{"formula": "InScO3", "sg": "R3c", "case": "Sn_In, 1 out of 8", "xc": "GGA-PBEsol", "cell length a [Å]": 5.425, "cell parameter along the c axis [Å]": 14.44, "mean distance between the dopant and its 6 nearest neighbours [Å]": 2.155, "relative variation of the volume per atom [%]": 0.578}
{"formula": "Al2CuNi", "sg": "P4/mmm", "xc": "GGA-PBEsol", "cell length a [Å]": 2.894, "cell parameter along the c axis [Å]": 5.884, "ρ_calc [g/cm3]": 5.936, "average nearest-neighbor distance [Å]": 2.502, "smallest interatomic separation [Å]": 2.482}
{"formula": "wurtzite AlN", "sg": "P63mc", "case": "C_N, 12.5% C-doped, under -0.5% (0001) epitaxial strain", "xc": "GGA-PBEsol", "cell length a [Å]": 3.098, "cell parameter along the c axis [Å]": 5.078, "mean distance between the dopant and its 4 nearest neighbours [Å]": 1.944, "relative variation of the volume per atom [%]": 1.598}
{"formula": "Al2BaP2", "sg": "P63/mmc", "case": "Ge_P, 1 out of 12", "xc": "GGA-PBE", "cell length a [Å]": 4.002, "cell parameter along the c axis [Å]": 17.81, "mean distance between the dopant and its 3 nearest neighbours [Å]": 2.531, "relative variation of the volume per atom [%]": 0.987}
{"formula": "Co3Ru3TiTa", "sg": "P4mm", "xc": "r²SCAN", "cell length a [Å]": 3.721, "cell parameter along the c axis [Å]": 7.464, "ρ_calc [g/cm3]": 11.39, "average nearest-neighbor distance [Å]": 2.574, "mean Ti–neighbor distance (12 nearest neighbors) [Å]": 2.649}
{"formula": "Pt3Ge", "sg": "C2/m", "xc": "GGA-PBEsol", "cell length a [Å]": 7.828, "b-axis lattice constant [Å]": 7.819, "cell parameter along the c axis [Å]": 5.482, "ρ_calc [g/cm3]": 18.11, "average nearest-neighbor distance [Å]": 2.498, "conventional-cell β [°]": 134.0}
{"formula": "TaTi3Si4", "sg": "Pmmm", "xc": "GGA-PBE", "cell length a [Å]": 3.602, "b-axis lattice constant [Å]": 4.399, "cell parameter along the c axis [Å]": 7.564}
{"formula": "HgTeWO6", "sg": "P-421m", "case": "Bi_Te, 1 out of 4", "xc": "GGA-PBE", "cell length a [Å]": 5.373, "cell parameter along the c axis [Å]": 9.503, "mean distance between the dopant and its 4 nearest neighbours [Å]": 2.321, "relative variation of the volume per atom [%]": 0.004}
{"formula": "VTl3Se4", "sg": "I-43m", "case": "I_Se, 1 out of 16", "xc": "GGA-PBEsol", "cell length a [Å]": 7.705, "average distance from the impurity site to its closest neighbour [Å]": 2.575, "relative variation of the volume per atom [%]": 1.843}
{"formula": "In2Cu3Ag3", "sg": "Pmm2", "xc": "GGA-PBEsol", "remark": "doubtful", "cell length a [Å]": 2.912, "b-axis lattice constant [Å]": 8.519, "cell parameter along the c axis [Å]": 5.333, "average nearest-neighbor distance [Å]": 2.658, "mean Cu–neighbor distance (10 nearest neighbors) [Å]": 2.735}
{"formula": "GaIn2Sb3", "sg": "P3m1", "case": "Si_In (site 1 of 2), 1 out of 8", "xc": "GGA-PBEsol", "cell length a [Å]": 4.494, "cell parameter along the c axis [Å]": 11.02, "mean distance between the dopant and its 4 nearest neighbours [Å]": 2.639, "relative variation of the volume per atom [%]": -1.579}
{"formula": "PbBr2", "case": "sheet", "xc": "r²SCAN", "cell length a [Å]": 4.442, "average nearest-neighbor distance [Å]": 3.057, "thickness between the outermost atoms [Å]": 3.325, "mean Pb–neighbor distance (6 nearest neighbors) [Å]": 3.057}
{"formula": "Al3GaCdZnO8", "sg": "R3m", "xc": "r²SCAN", "cell length a [Å]": 5.835, "cell parameter along the c axis [Å]": 14.53}
{"formula": "Ga4Ag4S6TeSe", "sg": "P1", "case": "Mg_Ga (site 3 of 4), 25% Mg doping", "xc": "GGA-PBE", "cell length a [Å]": 6.851, "b-axis lattice constant [Å]": 6.973, "cell parameter along the c axis [Å]": 8.333, "mean distance between the dopant and its 4 nearest neighbours [Å]": 2.481, "relative variation of the volume per atom [%]": 1.280}
{"formula": "In4Ga2TeSe5", "case": "sheet", "xc": "GGA-PBEsol", "cell length a [Å]": 3.953, "b-axis lattice constant [Å]": 10.45, "average nearest-neighbor distance [Å]": 2.580, "thickness between the outermost atoms [Å]": 5.433, "mean In–neighbor distance (4 nearest neighbors) [Å]": 2.672}
{"formula": "α-GeTe", "xc": "GGA-PBEsol", "cell length a [Å]": 4.156, "cell parameter along the c axis [Å]": 10.43, "experiment": "a = 4.164, c = 10.69 Å (rhombohedral, 298 K, hexagonal axes)"}
{"formula": "PdPtGeSi", "sg": "P21/m", "case": "Ga_Ge, 1 out of 8", "xc": "GGA-PBEsol", "cell length a [Å]": 5.609, "b-axis lattice constant [Å]": 3.593, "cell parameter along the c axis [Å]": 6.096, "mean distance between the dopant and its 8 nearest neighbours [Å]": 2.659, "relative variation of the volume per atom [%]": -0.291}
{"formula": "Zn3CdS3Te", "sg": "P3m1", "case": "Se_Te, 1 out of 4", "xc": "r²SCAN", "cell length a [Å]": 3.999, "cell parameter along the c axis [Å]": 13.19, "mean distance between the dopant and its 4 nearest neighbours [Å]": 2.450, "relative variation of the volume per atom [%]": -1.556}
{"formula": "LiNiVO4", "sg": "Cmcm", "xc": "GGA-PBE", "cell length a [Å]": 5.628, "b-axis lattice constant [Å]": 8.555, "cell parameter along the c axis [Å]": 6.204}
{"formula": "Zr3C2", "sg": "R-3c", "case": "N_C, 25% N doping", "xc": "r²SCAN", "cell length a [Å]": 5.724, "cell parameter along the c axis [Å]": 16.09, "mean distance between the dopant and its 6 nearest neighbours [Å]": 2.311, "relative variation of the volume per atom [%]": -1.722}
{"formula": "BiSb", "sg": "R3m", "xc": "GGA-PBEsol", "cell length a [Å]": 4.437, "cell parameter along the c axis [Å]": 11.32}
{"formula": "orthorhombic NiSi", "sg": "Pnma", "case": "Fe_Ni, 1 out of 16", "xc": "GGA-PBE", "cell length a [Å]": 5.207, "b-axis lattice constant [Å]": 3.298, "cell parameter along the c axis [Å]": 5.686, "mean distance between the dopant and its 10 nearest neighbours [Å]": 2.477, "relative variation of the volume per atom [%]": -0.099}
{"formula": "Sn2GeSiO8", "sg": "C2", "case": "Sb_Sn, 1 out of 4", "xc": "GGA-PBEsol", "cell length a [Å]": 6.732, "b-axis lattice constant [Å]": 7.309, "cell parameter along the c axis [Å]": 7.832, "mean distance between the dopant and its 4 nearest neighbours [Å]": 1.997, "relative variation of the volume per atom [%]": 1.564}
{"formula": "CoKO2", "sg": "Cmme", "case": "Sn_Co, 1 out of 8", "xc": "DFT-LDA", "cell length a [Å]": 5.275, "b-axis lattice constant [Å]": 5.268, "cell parameter along the c axis [Å]": 7.848, "average distance from the impurity site to its closest neighbour [Å]": 1.907, "relative variation of the volume per atom [%]": 3.744}
{"formula": "ordered CdS0.5Se0.5", "sg": "Pmn21", "xc": "DFT-LDA", "cell length a [Å]": 4.163, "b-axis lattice constant [Å]": 7.225, "cell parameter along the c axis [Å]": 6.793, "ρ_calc [g/cm3]": 5.459, "average nearest-neighbor distance [Å]": 2.522, "smallest interatomic separation [Å]": 2.495}
{"formula": "GaCuSSe", "sg": "I212121", "case": "Zn_Ga, 1 out of 8", "xc": "GGA-PBE", "cell length a [Å]": 5.491, "b-axis lattice constant [Å]": 5.534, "cell parameter along the c axis [Å]": 11.06, "mean distance between the dopant and its 4 nearest neighbours [Å]": 2.410, "relative variation of the volume per atom [%]": -0.263}
{"formula": "beta-cristobalite SiO2", "sg": "I-42d", "case": "Al_Si, +1% (001) epitaxial strain, dopant fraction 1/8", "xc": "GGA-PBE", "cell length a [Å]": 5.092, "cell parameter along the c axis [Å]": 7.569, "mean distance between the dopant and its 4 nearest neighbours [Å]": 1.740, "relative variation of the volume per atom [%]": 3.179}
{"formula": "Pb5S4Te", "sg": "C2/m", "xc": "GGA-PBE", "cell length a [Å]": 7.489, "b-axis lattice constant [Å]": 4.324, "cell parameter along the c axis [Å]": 17.84}
{"formula": "VTiO4", "sg": "Cmmm", "case": "Nb_Ti, 1 out of 4", "xc": "GGA-PBE", "cell length a [Å]": 6.568, "b-axis lattice constant [Å]": 6.575, "cell parameter along the c axis [Å]": 2.938, "mean distance between the dopant and its 6 nearest neighbours [Å]": 1.994, "relative variation of the volume per atom [%]": 1.839}
{"formula": "Rh3LiNa2O6", "sg": "C2/m", "case": "P_O (site 2 of 2), 1 out of 18", "xc": "GGA-PBE", "cell length a [Å]": 5.471, "b-axis lattice constant [Å]": 9.517, "cell parameter along the c axis [Å]": 5.487, "mean distance between the dopant and its 6 nearest neighbours [Å]": 2.397, "relative variation of the volume per atom [%]": 5.269}
{"formula": "ZnCuS2", "sg": "P-4m2", "xc": "GGA-PBE", "cell length a [Å]": 3.738, "cell parameter along the c axis [Å]": 5.446}
{"formula": "NbTa2Si6", "sg": "C222", "xc": "GGA-PBEsol", "cell length a [Å]": 4.765, "b-axis lattice constant [Å]": 8.257, "cell parameter along the c axis [Å]": 6.559, "ρ_calc [g/cm3]": 8.022, "average nearest-neighbor distance [Å]": 2.566, "smallest interatomic separation [Å]": 2.550}